Computed values

* intermediate in aqueous H₂O₂ oxidation of the In-As bond in the In(OH)₂(H₂O)-AsH₂ InAs cluster model, 6 further explicit waters, etchant at 1 mol/L, multistep oxidation; at this point: with the bond whole and a new group other than water on the metal: B3LYP-D4/C-PCM indium–arsenic separation along the bond to the leaving group 2.592 Å
* first transition state in water of acid In-As bond hydrolysis in In(OH)₂(H₂O)-AsH₂, cluster model of InAs, with H₃O⁺, 1 further explicit water, etchant at 1 mol/L, hydrolysis; at this point: 3 H transfers: B3LYP-D4/C-PCM indium–arsenic separation along the bond to the leaving group 2.576 Å, imaginary-mode frequency ν_i (magnitude) 1014 cm⁻¹
* aqueous-phase intermediate in acid hydrolysis of the In-As bond of cluster In(OH)₂(H₂O)-AsH₂ (InAs model) with H₃O⁺, 4 further explicit waters, etchant at 1 mol/L, hydrolysis; at this point: with the bond whole and no new group other than water on the metal: B3LYP-D4/C-PCM indium–arsenic separation along the bond to the leaving group 2.734 Å